Calculated properties

Crystal, Space group, Theory, Elastic constant (C44) [GPa], Elastic constant (C55) [GPa], Elastic constant (C66) [GPa], Elastic constant (C15) [GPa], Elastic constant (C25) [GPa], Elastic constant (C35) [GPa]
Sc5Se8, "C2/m, No. 12", r²SCAN+rVV10, 26.1, 25.2, 23.2, 1.6, -5.1, 3.6